formula, symmetry, case, functional, result
Au2In3Sb, "P-4m2, no. 115", "Pb-for-In substitution (site 3 of 3), 16.7% Pb doping", SCAN+rVV10, density of electronic states g(E) within roughly 0.4 eV on either side of the Fermi level 0.332 states/eV per atom
RuPtNi2, "P4/mmm, no. 123", "Au-for-Pt substitution, 1/8 substitution", DFT-HSE06, density of electronic states g(E) within roughly 0.4 eV on either side of the Fermi level 0.646 states/eV per atom
LaUW2B8, Amm2, -, PBEsol+SOC, density of electronic states g(E) within roughly 0.4 eV on either side of the Fermi level 0.517 states/eV per atom; maximum spin magnetic moment on a single atom 0.313 μB; magnitude of the largest atomic orbital magnetic moment 0.520 μB; ΔE_mix vs. Cmmm UWB4 and Cmmm LaWB4 18.43 meV atom⁻¹
YRuIrSi2, "I-4m2, no. 119", -, HISS, density of electronic states g(E) within roughly 0.4 eV on either side of the Fermi level 0.245 states/eV per atom